Task: estimate the r²SCAN on HSE06 geometries result for a Ti-on-Zr substitution (TiZr) in monoclinic zirconium dioxide (charge +1, spin 1/2, about C1 symmetry, nucleus: O with 3 Zr at 2.03 to 2.21 Å, 2.78 Å from the atom with the most spin) (remark: a lower, rearranged state exists; in a test radical the isotropic part was over 25% off the all-electron value).
Answer: isotropic hyperfine parameter a for ¹⁷O -8.97 MHz and b(¹⁷O) in A∥ = a + 2b -8.38 MHz

Q: What does DD-PBE0 on HSE06 geometries give for a vacancy of O in α-quartz GeO2 (P3121) (charge +1, spin 1/2, about C1 symmetry, nucleus: O with 2 Ge at 1.74 to 1.75 Å, 3.33 Å from the atom with the most spin) (remark: this charge is never the stable one)?
A: The isotropic hyperfine parameter a for ¹⁷O is -6.87 MHz, the b(¹⁷O) in A∥ = a + 2b is -0.87 MHz, the C<sub>Q</sub>(¹⁷O) is -7.54 MHz and the Voronoi spin population of the atom is 0.013 electrons.

Q: What does HSE06 give for an Al-on-Hf substitution (AlHf) in m-hafnia (charge +1, spin 1, about C1 symmetry, nucleus: O with 3 Hf at 2.03 to 2.18 Å, 2.71 Å from the atom with the most spin) (remark: a lower, rearranged state exists)?
A: The isotropic hyperfine parameter a for ¹⁷O is -5.64 MHz, the b(¹⁷O) in A∥ = a + 2b is -4.41 MHz, the Voronoi spin population of the atom is 0.052 electrons, the s-orbital spin population in the atom's PAW sphere is 0.002 electrons and the p contribution to the site's PAW-sphere spin magnetisation is 0.048 electrons.

Task: estimate the PBEsol on HSE06 geometries result for a N–Cu defect pair (N<sub>O</sub>–Cu<sub>i</sub>) in α-quartz silica (charge +2, spin 1, about C1 symmetry, nucleus: O with 2 Si at 1.64 to 1.66 Å, 2.52 Å from the atom with the most spin).
Answer: isotropic hyperfine parameter a for ¹⁷O -13.4 MHz, b(¹⁷O) in A∥ = a + 2b -6.04 MHz, C<sub>Q</sub>(¹⁷O) -4.11 MHz and Voronoi spin population of the atom 0.079 electrons

Q: What does HSE06 give for a F–vacancy defect pair (FO–VO) in α-aluminum oxide (charge 0, spin 1/2, about C1 symmetry, nucleus: O with 4 Al at 1.85 to 1.97 Å, 3.37 Å from the atom with the most spin)?
A: The isotropic hyperfine parameter a for ¹⁷O is -28.5 MHz, the b(¹⁷O) in A∥ = a + 2b is -2.89 MHz, the C<sub>Q</sub>(¹⁷O) is 2.23 MHz, the asymmetry parameter η is 0.54, the Voronoi spin population of the atom is 0.021 electrons and the s-orbital spin population in the atom's PAW sphere is 0.003 electrons.

Q: What does DD-PBE0 on HSE06 geometries give for a vacancy on the Hf sublattice (VHf) in zircon-type hafnium silicate (charge +1, spin 1/2, about C1 symmetry, nucleus: O with 1 Si at 1.63 Å and 2 Hf at 2.12 to 2.33 Å, 2.68 Å from the atom with the most spin) (remark: the state is in doubt)?
A: The isotropic hyperfine parameter a for ¹⁷O is -9.48 MHz, the b(¹⁷O) in A∥ = a + 2b is -7.24 MHz, the C<sub>Q</sub>(¹⁷O) is 2.99 MHz and the Voronoi spin population of the atom is 0.038 electrons.

Q: What does r²SCAN on HSE06 geometries give for a C–vacancy defect pair (CO–VO) in beta-gallium(III) oxide (C2/m, No. 12) (charge +1, spin 1/2, on the O site with 3 Ga at a mean 1.91 Å and the O site with 4 Ga at a mean 2.01 Å, about Cs symmetry, nucleus: O with 4 Ga at 1.87 to 2.18 Å, 2.83 Å from the atom with the most spin, mean of 2 alike) (remark: this charge is never the stable one; in a test radical the isotropic part was over 25% off the all-electron value)?
A: The isotropic hyperfine parameter a for ¹⁷O is -8.18 MHz and the b(¹⁷O) in A∥ = a + 2b is -3.14 MHz.

Task: estimate the DD-PBE0 on HSE06 geometries result for an oxygen–titanium divacancy (VO–VTi) in rutile titanium dioxide (P4<sub>2</sub>/mnm, No. 136) (charge -1, spin 1/2, about C1 symmetry, nucleus: O with 3 Ti at 1.95 to 1.98 Å, 2.45 Å from the atom with the most spin) (remark: this charge is never the stable one).
Answer: isotropic hyperfine parameter a for ¹⁷O -21.0 MHz, b(¹⁷O) in A∥ = a + 2b -21.6 MHz, C<sub>Q</sub>(¹⁷O) 1.58 MHz and Voronoi spin population of the atom 0.130 electrons

Q: What does HSE06 give for S on O's site in bixbyite In2O3 (Ia-3) (charge +3, spin 1/2, about C1 symmetry, nucleus: O with 4 In at 2.07 to 2.31 Å, 3.26 Å from the atom with the most spin) (remark: this charge is never the stable one)?
A: The isotropic hyperfine parameter a for ¹⁷O is -5.74 MHz, the b(¹⁷O) in A∥ = a + 2b is -9.66 MHz, the C<sub>Q</sub>(¹⁷O) is -1.85 MHz, the asymmetry parameter η is 0.50, the Voronoi spin population of the atom is 0.056 electrons and the s-orbital spin population in the atom's PAW sphere is 0.001 electrons.

Q: What does DD-PBE0 on HSE06 geometries give for a Cu-on-Zn substitution (CuZn) in wurtzite zinc oxide (charge +1, spin 1, about C1 symmetry, nucleus: O with 1 Cu at 1.89 Å and 3 Zn at 2.03 to 2.04 Å, 1.89 Å from the atom with the most spin, mean of 2 alike)?
A: The isotropic hyperfine parameter a for ¹⁷O is -23.3 MHz, the b(¹⁷O) in A∥ = a + 2b is -19.8 MHz, the C<sub>Q</sub>(¹⁷O) is -5.10 MHz and the Voronoi spin population of the atom is 0.263 electrons.

Task: estimate the DD-PBE0 on HSE06 geometries result for Al on Si's site next to interstitial H in Si2N2O (Cmc21) (charge +1, spin 1/2, about C1 symmetry, nucleus: O with 2 Si at 1.61 to 1.65 Å, 2.68 Å from the atom with the most spin).
Answer: isotropic hyperfine parameter a for ¹⁷O -0.66 MHz, b(¹⁷O) in A∥ = a + 2b -4.25 MHz, C<sub>Q</sub>(¹⁷O) -5.23 MHz and Voronoi spin population of the atom 0.021 electrons

Q: What does PBEsol on HSE06 geometries give for a C-on-O substitution (CO) in hexagonal lanthana (charge -1, spin 1/2, on the O site with 6 La at a mean 2.73 Å, about D3d symmetry, nucleus: O with 4 La at 2.35 to 2.43 Å, 5.07 Å from the atom with the most spin, mean of 6 alike)?
A: The isotropic hyperfine parameter a for ¹⁷O is -2.75 MHz, the b(¹⁷O) in A∥ = a + 2b is -1.08 MHz, the C<sub>Q</sub>(¹⁷O) is -0.51 MHz and the Voronoi spin population of the atom is 0.007 electrons.

Q: What does HSE06 give for Ga on Zn's site next to a vacancy of Zn in InGaZnO4 (P2/m) (Ga and Zn ordered in rows, charge 0, spin 1/2, about Cs symmetry, nucleus: O with 1 Zn at 2.02 Å and 3 In at 2.15 to 2.19 Å, 2.71 Å from the atom with the most spin) (remark: this charge is never the stable one)?
A: The isotropic hyperfine parameter a for ¹⁷O is -3.84 MHz, the b(¹⁷O) in A∥ = a + 2b is -10.7 MHz, the Voronoi spin population of the atom is 0.057 electrons, the s-orbital spin population in the atom's PAW sphere is 0.001 electrons and the p contribution to the site's PAW-sphere spin magnetisation is 0.054 electrons.

Q: What does DD-PBE0 on HSE06 geometries give for an As–O defect pair (As<sub>Si</sub>–O<sub>i</sub>) in 4H-silicon carbide (P6<sub>3</sub>mc, No. 186) (4H polytype, charge 0, spin 1/2, on the quasi-cubic site of Si, about C1 symmetry, nucleus: O with 1 C at 1.38 Å and 2 Si at 1.63 to 2.06 Å, part of the defect, 1.63 Å from the atom with the most spin) (remark: this charge is never the stable one; probably depends on the cell's size)?
A: The isotropic hyperfine parameter a for ¹⁷O is -40.4 MHz, the b(¹⁷O) in A∥ = a + 2b is -0.40 MHz, the C<sub>Q</sub>(¹⁷O) is -9.02 MHz and the Voronoi spin population of the atom is 0.010 electrons.

Task: estimate the PBEsol on HSE06 geometries result for a vacancy on the Zr sublattice (VZr) in HZO (Pc, No. 7) (polar orthorhombic phase, Hf and Zr in alternate (001) planes, charge -1, spin 1/2, about C1 symmetry, nucleus: O with 1 O at 1.32 Å and 1 Hf at 2.39 Å, part of the defect and with the most spin) (remark: the state is in doubt).
Answer: isotropic hyperfine parameter a for ¹⁷O -25.6 MHz, b(¹⁷O) in A∥ = a + 2b -89.4 MHz, C<sub>Q</sub>(¹⁷O) 15.2 MHz and Voronoi spin population of the atom 0.535 electrons